First-principles data

formula  symmetry  system  theory  remark  ²⁹Si isotropic hyperfine coupling constant [MHz]  axial spin-dipolar term b of the ²⁹Si A-tensor (A∥ = a_iso + 2b) [MHz]
c-Si  -  (Se_Si + v_Si) complex, charge +1, spin 1/2, about Cs symmetry, nucleus: Si with 4 Si at 2.34 to 2.38 Å, 5.92 Å from the atom with the most spin, mean of 2 alike  DD-PBE0 on HSE06 geometries  the isotropic part lacks core polarization  -16.6  -3.41
3C-SiC  F-43m  Cl on C's site, 3C polytype, charge +2, spin 1/2, about Td symmetry, nucleus: Si with 3 C at 1.82 Å and 1 Cl at 2.31 Å, with the most spin, mean of 4 alike  r2SCAN on HSE06 geometries  the cell is far too small for this state; the isotropic part lacks core polarization  -21.3  -7.33